First-principles data

r2SCAN gives monoclinic HfTi₂NiPd₃As₄ (Pm, No. 6) a 5d-projected electron count per Hf site in the occupied bands of 3.1, a Hf 5d-band center vs. E_F (occupied states) of -3.28 eV, a 3d-projected electron count per Ti site in the occupied bands of 2.9, a Ti 3d-band center vs. E_F (occupied states) of -2.23 eV, a 3d-projected electron count per Ni site in the occupied bands of 8.9 and a Ni 3d-band center vs. E_F (occupied states) of -2.10 eV.
r2SCAN predicts that Tl2Ca2PuO6 (C2/m) has a calculated E_g^dir of 0.88 eV and a calculated energy gap including spin-orbit interaction of 0.73 eV.